Calculated properties

MnPd3Cu4 (Immm) by DFT-LDA -> near-Fermi-level density of states (DOS, window half-width ≈ 0.2 eV) 0.341 states/eV per atom, electron spin polarization in an energy window around EF -22.92 %, largest atomic spin magnetic moment 3.770 Bohr magnetons
NbSnPtTe6 (R3), -2% biaxial strain in the (0001) plane by v2-sregTM -> near-Fermi-level density of states (DOS, window half-width ≈ 0.2 eV) 0.536 states/eV per atom
MoS3 (No. 74) by DFT-LDA -> near-Fermi-level density of states (DOS, window half-width ≈ 0.2 eV) 0.650 states/eV per atom
Mn3Co2 (No. 12) by PBEsol+SOC (remark: not the ground state) -> near-Fermi-level density of states (DOS, window half-width ≈ 0.2 eV) 1.495 states/eV per atom, largest atomic spin magnetic moment 0.021 Bohr magnetons
In4AsSb3 (No. 160) by r2SCAN meta-GGA -> near-Fermi-level density of states (DOS, window half-width ≈ 0.2 eV) 0.034 states/eV per atom
GaNi2Fe (No. 123), 7.5 GPa by rVV10 -> near-Fermi-level density of states (DOS, window half-width ≈ 0.2 eV) 0.879 states/eV per atom, ⟨vF⟩ 2.015 10⁵ m/s, electron spin polarization in an energy window around EF -74.02 %, largest atomic spin magnetic moment 2.387 Bohr magnetons, magnetocrystalline anisotropy energy (positive for an easy axis) 0.056 meV/atom, uniaxial magnetocrystalline anisotropy constant Ku (positive for easy axis) 0.781 MJ/m³
CrSb2Se6 (No. 146) by r2SCAN meta-GGA -> near-Fermi-level density of states (DOS, window half-width ≈ 0.2 eV) 0.318 states/eV per atom, electron spin polarization in an energy window around EF -2.55 %, largest atomic spin magnetic moment 2.945 Bohr magnetons
In3Pd2Y3 (No. 189) by optB86b-vdW -> near-Fermi-level density of states (DOS, window half-width ≈ 0.2 eV) 0.598 states/eV per atom
Mg2Ni2Si3 (C2/m) by BLYP -> near-Fermi-level density of states (DOS, window half-width ≈ 0.2 eV) 0.293 states/eV per atom
In4AgTi5 (No. 123) by DFT-LDA -> near-Fermi-level density of states (DOS, window half-width ≈ 0.2 eV) 0.917 states/eV per atom
Al3Ni (No. 194) by DFT-LDA -> near-Fermi-level density of states (DOS, window half-width ≈ 0.2 eV) 0.491 states/eV per atom
Pd2CoZr3Ge3 (No. 38) by WC -> near-Fermi-level density of states (DOS, window half-width ≈ 0.2 eV) 0.709 states/eV per atom
cubic perovskite MoBaO3 by PBEsol+SOC -> near-Fermi-level density of states (DOS, window half-width ≈ 0.2 eV) 0.365 states/eV per atom
Au8WNb (No. 83) by DFT (PBEsol) -> near-Fermi-level density of states (DOS, window half-width ≈ 0.2 eV) 0.987 states/eV per atom
PtYPO (No. 129), with the lattice vectors of LaPtPO by LDA (VWN) -> near-Fermi-level density of states (DOS, window half-width ≈ 0.2 eV) 0.338 states/eV per atom
CoPrSi (No. 129) by r2SCAN meta-GGA -> near-Fermi-level density of states (DOS, window half-width ≈ 0.2 eV) 1.017 states/eV per atom, electron spin polarization in an energy window around EF 28.42 %, largest atomic spin magnetic moment 2.019 Bohr magnetons
ZrSc2Cd (No. 123), biaxial ε∥ = +2.25%, (001) plane by WC -> near-Fermi-level density of states (DOS, window half-width ≈ 0.2 eV) 1.032 states/eV per atom, ⟨vF⟩ 2.353 10⁵ m/s
Co3NbSi4 (No. 146) by BLYP -> near-Fermi-level density of states (DOS, window half-width ≈ 0.2 eV) 0.911 states/eV per atom
Al6MnLa (No. 123) by SCAN+rVV10 -> near-Fermi-level density of states (DOS, window half-width ≈ 0.2 eV) 0.331 states/eV per atom, electron spin polarization in an energy window around EF -27.40 %, largest atomic spin magnetic moment 3.041 Bohr magnetons
Ti2IrGa3 (R-3m), on the lattice of Hf2IrGa3 by HSEsol -> near-Fermi-level density of states (DOS, window half-width ≈ 0.2 eV) 0.435 states/eV per atom
ErZrCo2 (Fm-3m), +1.5% biaxial strain in the (110) plane by HISS -> near-Fermi-level density of states (DOS, window half-width ≈ 0.2 eV) 0.350 states/eV per atom, electron spin polarization in an energy window around EF 38.12 %, largest atomic spin magnetic moment 2.736 Bohr magnetons
NiCuRb2Cl6 (No. 164), biaxial ε∥ = +1%, (0001) plane by DFT (PBEsol) (remark: doubtful: the average over energy may be far from the value at the Fermi level itself, and can even change the other way) -> near-Fermi-level density of states (DOS, window half-width ≈ 0.2 eV) 0.764 states/eV per atom
ZrTe2 (R-3m) by r2SCAN+D3(BJ) -> near-Fermi-level density of states (DOS, window half-width ≈ 0.2 eV) 0.214 states/eV per atom, ⟨vF⟩ 4.303 10⁵ m/s, VRH shear modulus G 12.86 GPa, Hill Young's modulus EH 32.94 GPa, elastic stiffness constant C11 69.98 GPa, elastic stiffness constant C12 14.68 GPa
Pt (No. 166), biaxial ε∥ = -2%, (0001) plane by HSE06 hybrid DFT -> near-Fermi-level density of states (DOS, window half-width ≈ 0.2 eV) 0.961 states/eV per atom, ⟨vF⟩ 6.616 10⁵ m/s, strain energy Es 20.09 meV/atom, avg. in-plane stress (+ = tension) -11.58 GPa
Pd2Co3 (No. 123) by DFT (PBEsol) -> near-Fermi-level density of states (DOS, window half-width ≈ 0.2 eV) 1.166 states/eV per atom, electron spin polarization in an energy window around EF -72.54 %, VRH shear modulus G 101.2 GPa, Hill Young's modulus EH 262.8 GPa, elastic stiffness constant C11 385.2 GPa, elastic stiffness constant C12 95.97 GPa
In2O (No. 164) by DFT-LDA -> near-Fermi-level density of states (DOS, window half-width ≈ 0.2 eV) 0.188 states/eV per atom, ⟨vF⟩ 6.445 10⁵ m/s
Cu8W (No. 139), with the lattice vectors of WIr8 by DFT (PBEsol) -> near-Fermi-level density of states (DOS, window half-width ≈ 0.2 eV) 0.729 states/eV per atom
Al3Pt2 (No. 164), -2% [11-20] uniaxial strain by r2SCAN meta-GGA -> near-Fermi-level density of states (DOS, window half-width ≈ 0.2 eV) 0.163 states/eV per atom, strain energy Es 4.168 meV/atom, σ (uniaxial, tension positive) -4.104 GPa
CmPt2 (No. 227) by DFT-LDA -> near-Fermi-level density of states (DOS, window half-width ≈ 0.2 eV) 0.537 states/eV per atom, electron spin polarization in an energy window around EF -16.93 %, largest atomic spin magnetic moment 6.626 Bohr magnetons
Sc4La2Sb2S (No. 8) by r2SCAN+D3(BJ) -> near-Fermi-level density of states (DOS, window half-width ≈ 0.2 eV) 0.858 states/eV per atom
GaIr4Sc5 (No. 123), with the lattice vectors of Sc5Co4Ga by DFT (PBEsol) (remark: doubtful) -> near-Fermi-level density of states (DOS, window half-width ≈ 0.2 eV) 0.213 states/eV per atom
TaGe (Immm) by DFT (PBEsol) -> near-Fermi-level density of states (DOS, window half-width ≈ 0.2 eV) 0.245 states/eV per atom, ⟨vF⟩ 3.870 10⁵ m/s, VRH shear modulus G 79.93 GPa, Hill Young's modulus EH 207.8 GPa, ν_VRH 0.300, polycrystalline longitudinal elastic wave velocity vl 4.770 km s⁻¹